First-principles data

Crystal, Symmetry, Case, Functional, Remark, Result, measured
ZnBa2O3, C2/c, -, HSE06@PBE, -, computed direct band gap 4.684 eV, -
Hg3Zn3S4Se2, P1, -, PBEsol, -, computed band-gap energy 0.2 eV, -
GaAlSc2N4, Cm, -, r2SCAN, doubtful: it includes the strain energy of another functional's geometry, ΔEf -1.4 eV atom⁻¹, -
Ga3InP4(11-20), P3m1, film thickness 4.0 Å, PBE, -, γ_surf 0.5 J m-2, -
TlCr2(100), I4/mmm, film thickness 4.5 Å, PBE, doubtful: it includes the strain energy of another functional's geometry, γ_surf 1.2 J m-2, -
Sn2HfS6, R-3, "2D form, 1-layer", PBE+D3(BJ), -, ΔEf -0.8 eV atom⁻¹, -
KNO3 phase IV(010), Pnma, film thickness 10.6 Å, PBEsol+D3, -, ionization potential (IP) 5.8 eV, -
HgCs2O2(110), I4/mmm, film thickness 9.6 Å, PBE, -, ionization potential (IP) 3.6 eV, -
Sb4Te3Se3(010), Cm, film thickness 8.3 Å, MACE-MPA-0 (machine-learned potential), -, γ_surf 0.2 J m-2, -
SnSi2S6, C2, -, MACE-MPA-0 (machine-learned potential), -, ΔEf -0.5 eV atom⁻¹, -
Pb5SnS4Se2, Cmmm, -, PBE, -, ΔEf -0.5 eV atom⁻¹, -
Ga2Pt3Pd3, Fmmm, -, PBE, -, theoretical density 14.27 g/cm^3; mean distance to the closest neighbouring atom 2.773 Å; lattice parameter along the a axis 7.828 Å; unit-cell parameter b 7.861 Å; lattice parameter c 7.898 Å; average distance from Pt to its 12 nearest neighbors 2.780 Å, -
Cr2ZnO4, I4_1/amd, "neutral interstitial Li, relative to the pure elements, supercell of 28 atoms", LDA, doubtful: it includes the strain energy of another functional's geometry, energy of formation 0.5 eV, -
wurtzite CdTe, P6_3mc, -, PBEsol, -, lattice parameter along the a axis 4.591 Å; lattice parameter c 7.529 Å; theoretical density 5.799 g/cm^3; mean distance to the closest neighbouring atom 2.815 Å; average distance from Te to its 4 nearest neighbors 2.816 Å, "a = 4.6, c = 7.5 Å (wurtzite), density = 5.9 g/cm³ (wurtzite, 300 K)"
LiF, -, "neutral interstitial O, supercell of 32 atoms", GLLB-SC, doubtful, computed largest spacing between adjacent energy levels near the Fermi level 6.910 eV, undoped LiF (Fm-3m): band gap = 13.6 eV (direct)
Ga3AlP4, Amm2, -, PBE, -, ΔEf -0.5 eV atom⁻¹, -